Calculated properties

monoclinic (P21/c) ZrO2 with Sb on 12.5% of the cation sites and compensating vacancies on 3.12% of the O sites, stress-free, one quasi-random Zr28Sb4O62 cell / HSE06 (remark: not checked against measurements) / shortest axis of the pseudocubic unit cell: 5.185 Å / middle pseudocubic lattice parameter: 5.192 Å / length of the longest pseudocubic cell edge: 5.402 Å
ZnI⁻ formation by electron attachment to gas-phase ZnClI with loss of a neutral chlorine atom / PBE0-D3(BJ)//ωB97X-D3(BJ) (remark: not checked against measurements) / 0 K thermochemical limit for the reaction: 2.01 eV
monoclinic (P21/c) Hf0.5Zr0.5O2 with Sb on 18.8% of the cation sites and compensating vacancies on 4.69% of the O sites, stress-free, one quasi-random Hf13Zr13Sb6O61 cell / PBEsol (remark: not checked against measurements) / theoretical band gap (counting any defect levels): 1.83 eV
O vacancy near the amorphous HfO₂/amorphous InGaZnO₄ interface, 0.8 Å into the amorphous InGaZnO4 from interface 1, total charge +1, reaction: H in the O vacancy → the vacancy + H on a nearby anion / HISS (remark: one path at one site in one model; may include a change elsewhere in the stack; not checked against measurements) / barrier for the forward reaction: 1.10 eV / reverse barrier: 1.17 eV / reaction energy: -0.07 eV
amorphous In-Ga-Zn oxide (In:Ga:Zn = 5:1:3), O atom (bonded to 4 In; 3.16 Å from the defect) at an O vacancy holding one H (charge +1; as H on metal; the missing O was bonded to 3 In and 1 Zn; nearest metals In at 2.0 Å, In at 2.2 Å, Zn at 2.2 Å, In at 2.7 Å and In at 3.5 Å) / r²SCAN (remark: not checked against measurements; a learned potential made the glass; without the cell's charged background, about 0.2 eV higher per unit of positive charge; with the core hole its sign may differ) / O 1s XPS binding energy shift (initial-state approximation) referenced to the mean of all O sites in the defect-free film: 0.28 eV / initial-state contribution to the O 1s binding energy shift, referenced to the same atom with no defect present: 0.03 eV
4H-SiC, P-for-Si substitution paired with N at an interstitial site (P_Si–Nᵢ), 4H polytype, charge 0, on the Si site with 4 C at 1.89 to 1.90 Å, atom: N with 1 C at 1.42 Å, 1 P at 1.57 Å and 1 Si at 1.98 Å, part of the defect / r2SCAN ΔSCF (remark: such values missed their lab check) / ΔE_B(N 1s) relative to N_C (q = +1): -1.87 eV / initial-state N 1s binding-energy shift with respect to the N_C defect with charge +1: -2.08 eV / N 1s XPS shift due to final-state effects (referenced to nitrogen substituting for carbon in the +1 charge state): 0.21 eV
clean Ru(0001), reaction Ta(NMe2)5 → C10H29N5Ta* + H* (by C-H scission; Ta(NMe2)5 = pentakis(dimethylamido)tantalum) at a full inhibitor layer of bis(dimethylamino)dimethylsilane (bound by SiMe2(NMe2)2 → SiC6H17N2* + ½ H2; 1.9 per nm²), 1.57 nm² of surface per supercell / r2SCAN+rVV10 (remark: not checked against measurements; a product has no bond to the surface, and might desorb; the inhibitors move aside, over an unknown barrier) / adsorbed-product state energy with respect to the isolated reactants: 0.33 eV
a-InGaZnO (In:Ga:Zn = 1:1:2), In atom (bonded to 5 O; to 6 O without the defect; 2.34 Å from the defect) at an O vacancy (charge 0; the missing O was bonded to 2 In and 2 Zn; nearest metals Zn at 1.7 Å, In at 1.7 Å, In at 2.3 Å, Zn at 3.0 Å and Ga at 3.5 Å) / LAK on r2SCAN geometries (remark: such values missed their lab check, which had only other elements; a learned potential made the glass; the structure isn't a minimum in HSE06) / quadrupole coupling constant C_Q of ¹¹⁵In: -231 MHz
a-SiO₂ (4.1 OH/nm²), reaction [C2H3O2]* + Hf(NEtMe)4 → NEtMe* + [C2H3O2]Hf(NEtMe)3 (Hf(NEtMe)4 = tetrakis(ethylmethylamido)hafnium) at a full inhibitor layer of acetic acid (bound by AcOH + OH* → C2H3O2* + H2O; 3.4 per nm²), 1.45 nm² of surface per supercell / ωB97M-V//r2SCAN+rVV10 (remark: not checked against measurements; an unconfirmed saddle; one patch of a glass that a learned potential made; the slab has a lower form) / transition-state energy relative to the separated reactants: -0.51 eV / ΔE‡ (from the adsorbed state): 0.57 eV
β-Ga2O3 (C2/m), F on O's site next to Li on Ga's site, in its lowest form at each charge / HSE06 (remark: not checked against measurements) / relaxation volume in charge state 0: 1.6 Å³
O vacancy near the amorphous Al₂O₃/amorphous InGaZnO₄ interface, mixed Ga/Zn coordination (2 Ga, 2 Zn), 5.1 Å inside a-InGaZnO₄ from interface 1 / HSE06 (remark: one site in one model) / net spin polarization N↑ − N↓ in charge state +2: 0.00 Bohr magnetons / shortest Zn-Zn distance across the vacancy in charge state +2: 2.89 Å
dissociative ionization of gas-phase TaO(OH)₂ by electron impact to give Ta(OH)₂⁺ + O + 2e⁻ / B2GP-PLYP-D3(BJ)//ωB97X-D3(BJ) (remark: not checked against measurements; a ground state's spin is unsure) / 0 K thermochemical limit for the reaction: 14.91 eV
diamond cubic Si, substitutional Re impurity (Re_Si) / r²SCAN / nearest-neighbor Re-Si distance (charge state +1): 2.41 Å / distance of the Re atom from the lattice site, charge +1: 0.11 Å / nearest-neighbor Re-Si distance (charge state 0): 2.37 Å / distance of the Re atom from the lattice site, charge 0: 0.08 Å
interstitial F in amorphous In-Zn oxide (In:Zn = 1:2), at a site where it rests at charge -1 as a fluoride ion, with F bonded to In at 2.19 Å, In at 2.34 Å, Fermi level at the conduction band minimum, against ½F2 / HISS (remark: a learned potential made the glass; not checked against measurements; one site in one model) / formation energy in charge state -1: -3.92 eV
isolated Ru adatom on Ir(111) covered with 0.25 ML of S / PBEsol (remark: the same calculation in r2SCAN+rVV10 missed its lab check on metal adatoms; functionals disagree on its spin; the added element's arrangement is assumed) / adsorption energy referenced to the isolated gas-phase atom (negative if bound): -5.612 eV
(0001) surface of GaN with hydrogen coverage outside the reaction site and a single aluminum atom in the nearest like top-layer position not bonded to that site, reaction CH3* + H* → CH4(g) (recombinative desorption) at two neighbouring top atoms (Ga-CH3 and Ga-H), θ_H = 0.75 ML, cell area 1.05 nm² / transition-state theory on HSE06-D3(BJ)//r2SCAN+rVV10 (remark: r2SCAN+rVV10 missed its lab check on barriers) / log10(k/s⁻¹) at 700 °C: -0.4 / log10(k/s⁻¹) at 900 °C: 1.9 / log10(k/s⁻¹) at 1100 °C: 3.5
AlN (wurtzite), Ca content 16.7% and Zr content 16.7% of cation sites, (0001) thin film under +3% biaxial strain, one quasirandom Al₃₂Ca₈Zr₈N₄₈ supercell / r²SCAN (remark: the same calculation in r2SCAN+rVV10 missed its lab check) / ion-clamped dielectric constant perpendicular to c: 5.14 / ion-clamped dielectric constant parallel to c: 5.30
heavily doped InGaZnO₄ (R3m) in which 3.1×10²¹ tantalum atoms per cm³ replace 25% of the indium atoms, ordered uncharged dopants in a crystal with separate gallium and zinc layers, r2SCAN-optimized lattice of the undoped material, spin-orbit effects ignored / HSE06 on r2SCAN geometries (remark: this method missed its lab check) / theoretical Δ(E_C − E_V) on doping for the host-like band edges: -0.296 eV
3C-GaP, Si-for-P substitution (Si_P) / HSE06 (remark: not checked against measurements) / ZPL of the conduction-band-to-defect transition (initial charge state 0): 1.93 eV / E_rel (e⁻ capture at q = 0): 0.20 eV / average phonon energy for electron capture in charge state 0: 37 meV / lower bound to the Huang-Rhys S factor for electron capture at a centre in charge state 0: 5.3 / classical electron capture barrier ΔE_b (initial charge 0): 3.83 eV / PL peak position for radiative electron capture by the 0 charge state: 1.74 eV
gas-phase dissociative ionization e⁻ + La(vinyl)Cl2 → La(vinyl)Cl + Cl⁺ + 2 e⁻ / CCSD(T)//ωB97X-D3(BJ) (remark: not checked against measurements) / 0 K thermochemical limit for the reaction: 18.20 eV
cerium-doped HfO₂, monoclinic P21/c polymorph, 6.25% cation-site doping, lattice-matched to the polar phase's (001) plane under -1% biaxial strain, own minimum-energy orientation, cation disorder from a single Hf₃₀Ce₂O₆₄ SQS / PBEsol (remark: not checked against measurements) / energy referenced to the polar Pca21 film: -35.5 meV per formula unit
gas-phase reaction Si(CH3)3(NHSi(CH3)3) + cyclo[NHSiH2NHSiH2] → Si(CH3)3(NHSiH2NHSiH2NHSi(CH3)3), second reactant: a molecular model of a silazane ring of two Si; surface modeled: silicon nitride / ωB97X-D3(BJ) / Hirshfeld charge on the less positive Si at the reaction site in the product: 0.40 e / Hirshfeld charge on the more positive Si at the reaction site in the product: 0.42 e
monoclinic HfO2 (P21/c), C on O's site next to Si on Hf's site, in its lowest form at each charge / DD-r2SCAN (remark: not checked against measurements) / ΔV_rel (q = +2, E_F = E_V): -3.1 Å³ / V_rel (q = +2, E_F = CBM): -0.6 Å³ / gradient of formation energy against tensile biaxial strain, (001) plane, charge +2, p-type limit (E_F at VBM): -52 meV/% / formation energy change per unit tensile strain under [100] uniaxial stress, q = +2, E_F at the valence band maximum: -41 meV/%
sodium–lanthanum neutral-atom pair in isolation, spin treatment: unrestricted, state: lowest found / scalar-relativistic r2SCAN / expectation value of the total spin-squared operator S² at r = 0.5 Å: 2.03 / expectation value of the total spin-squared operator S² at r = 0.6 Å: 2.01 / expectation value of the total spin-squared operator S² at r = 0.7 Å: 2.02 / expectation value of the total spin-squared operator S² at r = 0.8 Å: 6.01 / expectation value of the total spin-squared operator S² at r = 0.9 Å: 6.01 / expectation value of the total spin-squared operator S² at r = 1 Å: 6.01